{"formula": "YNaTeSe", "sg": "P3m1", "xc": "r²SCAN+rVV10", "formation energy [eV per atom]": -1.76}